DFT results

When Ga2Te3 (F-43m) is measured, the formation enthalpy is -193 kJ/mol, or -0.40006 eV/atom (298 K, calorimetry). PET-MAD-S 1.6 (machine-learned potential) predicts that gallium telluride (Ga₂Te₃) (No. 9) has an E_f of -0.42 eV per atom. DFT-r2SCAN predicts that ScCu₂N₂I (No. 187) has an E_f of -0.26 eV per atom. PET-OMat-S (machine-learned potential) gives magnesium zinc scandium selenide (MgZnSc₄Se₈) (No. 216) an E_f of -1.49 eV per atom. DFT-PBE predicts that lanthanum nickel silicide (LaNiSi) (No. 109) has an E_f of -0.73 eV per atom. DFT-PBE predicts that ordered Al₀.₇₅In₀.₂₅N (No. 156) has an E_f of -0.89 eV per atom. When PdHg (P4/mmm) is measured, the formation enthalpy is -11.3 kcal/mol. DFT-r2SCAN predicts that potarite (PdHg) (remark: doubtful: it includes the strain energy of another functional's geometry) has an E_f of -0.16 eV per atom. DFT (LDA) gives TiBrCl₃ (No. 1) (remark: doubtful: it includes the strain energy of another functional's geometry) an E_f of -1.71 eV per atom. DFT-PBE predicts that ordered NbAs₀.₅P₀.₅ (No. 44) (remark: doubtful: it includes the strain energy of another functional's geometry) has an E_f of -0.82 eV per atom. MACE-MPA-0 (machine-learned potential) predicts that scandium copper indium oxide (ScCu₂InO₄) (No. 12) has an E_f of -1.87 eV per atom. WC predicts that NiCu₂ intermetallic (No. 71) has an E_f of 0.03 eV per atom. SevenNet-l3i5 (machine-learned potential) gives In₃Ga₂P₄As (No. 160) an E_f of -0.28 eV per atom. Experimentally, TaSi2 (P6222) has a formation enthalpy of -0.412 eV/atom (hexagonal, 298 K). DFT-PBEsol predicts that C40 TaSi₂ (No. 180) (remark: doubtful: it includes the strain energy of another functional's geometry) has an E_f of -0.57 eV per atom. vdW-DF-cx gives ordered NbBr₃.₅Cl₀.₅ (No. 8) an E_f of -1.50 eV per atom. MACE-MPA-0 (machine-learned potential) predicts that defect chalcopyrite ZnAl₂Se₄ has an E_f of -0.85 eV per atom. WC gives hafnium vanadium oxide (HfVO₄) (No. 113) (remark: doubtful: it includes the strain energy of another functional's geometry) an E_f of -3.02 eV per atom. DFT (LDA) predicts that Bi2Sb4Te9 (P-3m1) (remark: doubtful: it includes the strain energy of another functional's geometry) has an E_f of -0.13 eV per atom. PET-OMat-S (machine-learned potential) gives Ga₃AlSb₂As₂ (No. 6) an E_f of -0.25 eV per atom. In the lab, NaAlO2 (Pna21) shows a formation enthalpy of -1133 kJ/mol (298 K). DFT-PBEsol gives NaAlO2 (P41212) an E_f of -2.63 eV per atom. DFT-PBEsol gives In2TeS (Pmn21) (remark: doubtful: it includes the strain energy of another functional's geometry) an E_f of -0.34 eV per atom. DFT-PBE predicts that rhombohedral LaGaO₃ (No. 167) has an E_f of -2.68 eV per atom. DFT-PBEsol gives Hf₂O₂STe (No. 4) (remark: doubtful: it includes the strain energy of another functional's geometry) an E_f of -2.29 eV per atom. rev-vdW-DF2 predicts that a 2D sheet of GeSb₂STe₃ (No. 160) (1-layer slab) has an E_f of -0.09 eV per atom. PET-OMAD-S (machine-learned potential) gives Hf₃AsPS₃ (No. 174) an E_f of -1.18 eV per atom. As measured, WS2 (C7, P63/mmc) has a formation enthalpy of -259.4 kJ/mol (298.15 K). PET-OMat-S (machine-learned potential) gives WS2 (Pmn21) (remark: doubtful: it includes the strain energy of another functional's geometry) an E_f of -0.62 eV per atom.